Calculated properties

- EuPdGe (P2$_{1}$/c): r²SCAN bulk modulus B 56 GPa
- CaAlPaO$_{5}$ (C2/c): r²SCAN hole effective mass at 8° from the a axis 2.2 mₑ, hole effective mass along b 3.6 mₑ, hole effective mass m$_{h}$* at 8° from the (001) normal 4.3 mₑ
- SrAlSi (P$\bar{6}$m2): r²SCAN ΔE$_{f}$ -0.5 eV per atom
- ZrTi$_{2}$Pt$_{4}$Sb$_{4}$ (I$\bar{4}$2m): r²SCAN Zr 4d orbital occupancy per atom 3.0, band center ε_4d − E$_{VBM}$ of occupied Zr states -2.45 eV, Ti 3d orbital occupancy per atom 2.8, band center ε_3d − E$_{VBM}$ of occupied Ti states -1.88 eV, Pt 5d orbital occupancy per atom 8.9, band center ε_5d − E$_{VBM}$ of occupied Pt states -3.83 eV
- Ca$_{2}$ThNpN$_{4}$ (P2/m): r²SCAN volume per atom 16 Å³/atom
- Li$_{3}$Ce$_{3}$PaSe$_{8}$ (R$\bar{3}$m): r2SCAN+rVV10 magnetic moment at the Ce site 1.01 μ_B, magnetic moment at the Pa site 0.93 μ_B
- ScRu$_{2}$Ga (Fm$\bar{3}$m): r²SCAN Re ε$_{r}$ at 633 nm wavelength -0.87, imaginary part of the relative permittivity at 633 nm 4.6
- Sr$_{3}$Pd$_{3}$In (Cmcm): r²SCAN bulk modulus B 49 GPa
- BaMg$_{2}$(PO$_{4}$)$_{2}$ (R$\bar{3}$): r²SCAN B/G 1.38, longitudinal wave velocity 6.17 km/s, S-wave velocity V$_{S}$ 3.75 km/s, mean sound speed 4.14 km/s, Debye characteristic temperature 537 K, minimum lattice thermal conductivity κ$_{min}$ 1.4 W/(m·K)
- SrYF$_{5}$ (C2/c): r2SCAN shifted to the HSE06 gap index of refraction at 40° to the a-axis for a wavelength of 589 nm 1.51, refractive index n for 589 nm light polarised at 43° to the c axis 1.53, refractive index along the b axis at 589 nm 1.53
- FeAl5 (I4/mcm): r²SCAN (remark: metallic, and in good metals electrons carry most of the heat) B/G 1.79, longitudinal wave velocity 7.05 km/s, S-wave velocity V$_{S}$ 3.99 km/s, mean sound speed 4.43 km/s, Debye characteristic temperature 527 K, minimum lattice thermal conductivity κ$_{min}$ 1.3 W/(m·K)
- C36H34N2 (P-1): r2SCAN+rVV10 ΔE$_{f}$ 0.0 eV per atom
- TaMnRhPt (Pmmm): r²SCAN DOS(E$_{F}$) (with SOC) 0.51 per eV per atom, spin-orbit-corrected cohesive energy E$_{coh}$ 5.89 eV per atom
- SrCuScTe$_{2}$Se (Cmcm): r2SCAN+rVV10 calculated direct gap E$_{g}$^dir 0.85 eV, calculated band-gap energy (incl. SOC) 0.41 eV
- In$_{3}$GaP$_{4}$ (P$\bar{4}$3m): r²SCAN B/G 1.88, longitudinal wave velocity 5.18 km/s, S-wave velocity V$_{S}$ 2.89 km/s, mean sound speed 3.22 km/s, Debye characteristic temperature 331 K, minimum lattice thermal conductivity κ$_{min}$ 0.73 W/(m·K)
- BiAu$_{5}$S$_{4}$ (P$\bar{1}$): r²SCAN electron effective mass along a direction 12° from [11$\bar{1}$] 0.22 mₑ, electron effective mass along a direction 21° from [101] 0.46 mₑ, electron effective mass along a direction 14° from [1$\bar{1}$$\bar{1}$] 0.52 mₑ
- CrCoB (Pnma): r²SCAN PDOS(E$_{F}$) of chromium 3d orbitals per eV per atom of Cr 0.69, PDOS(E$_{F}$) of cobalt 3d orbitals per eV per atom of Co 0.52, PDOS(E$_{F}$) of boron 2p orbitals per eV per atom of B 0.13
- Ba$_{4}$Ir$_{3}$O$_{10}$ (P2$_{1}$/c): r²SCAN elastic stiffness C44 37.6 GPa, elastic stiffness C55 44.1 GPa, elastic stiffness C66 44.4 GPa, elastic stiffness C15 2.7 GPa, elastic stiffness C25 2.6 GPa, elastic stiffness C35 -2.2 GPa
- SrZnOTe (Pnma): r²SCAN energy above the convex hull 47 meV per atom, E$_{coh}$ 3.89 eV per atom, calculated density 5.19 g/cm^3, SOC-corrected formation energy -1.787 eV per atom
- BaPt$_{4}$Sn$_{12}$ (Im$\bar{3}$): r²SCAN PDOS(E$_{F}$) of barium 5d orbitals per eV per atom of Ba 0.33, PDOS(E$_{F}$) of platinum 5d orbitals per eV per atom of Pt 0.13, PDOS(E$_{F}$) of tin 5s orbitals per eV per atom of Sn 0.039, PDOS(E$_{F}$) of tin 5p orbitals per eV per atom of Sn 0.48
- GeTe (R-3m): r2SCAN+rVV10 occupied Te 5p band center relative to the Fermi level -3.58 eV
- PdInTaO$_{6}$ (P4$_{2}$nm): r²SCAN Ta 5d orbital occupancy per atom 2.3, band center ε_5d − E$_{VBM}$ of occupied Ta states -4.08 eV, O 2p orbital occupancy per atom 4.9, band center ε_2p − E$_{VBM}$ of occupied O states -2.89 eV
- NaCaNi (P$\bar{3}$m1): r²SCAN Ca quadrupolar coupling magnitude 0.323 MHz, position of the highest-frequency peak in the calcium NQR spectrum 0.069 MHz, electric field gradient V$_{zz}$ at Ni -3.71 ×10²¹ V/m², η of the EFG at Ni 0.00, Ni quadrupolar coupling magnitude 14.6 MHz, position of the highest-frequency peak in the nickel NQR spectrum 7.28 MHz
- SrNi2Sn (Pmma): r²SCAN optical reflectivity R at 450 nm 50 %, optical reflectivity R at 550 nm 51 %, optical reflectivity R at 633 nm 56 %, optical reflectivity R at 650 nm 56 %